Simulation summary

HSE06 predicts that the $\mathrm{P_{Zn}}$ defect in zincblende ZnS (atoms exchanged with reservoirs of the pure elements) (remark: not checked against measurements) has a formation energy with Fermi level at valence band top (charge -2) of 10.35 eV. HSE06 predicts that the $\mathrm{S_{O}}$ defect in beta-Ga$_2$O$_3$ (C2/m, #12) (Wyckoff letter i, multiplicity 4, first shell of 3 Ga, mean neighbour distance 1.91 Å, atoms exchanged with the pure elements) (remark: not checked against measurements) has a formation energy with Fermi level at valence band top (charge +2) of 0.10 eV. HSE06 predicts that the $\mathrm{Gd_{Be}}$ defect in wurtzite BeO (atoms exchanged with reservoirs of the pure elements) (remark: the guest's 4f shell is frozen; not checked against measurements) has a formation energy with Fermi level at valence band top (charge -3) of 32.70 eV. HSE06 predicts that the $\mathrm{Si_{i}}$ defect in ordered Mg$_{0.125}$Zn$_{0.875}$Se (F$\bar{4}$3m, #216) (ordered structure, atoms exchanged with the bulk elements) (remark: a lower state may be missing; the guest may have taken a host atom's site; not checked against measurements) has a formation energy with Fermi level at valence band top (charge +4) of -0.36 eV.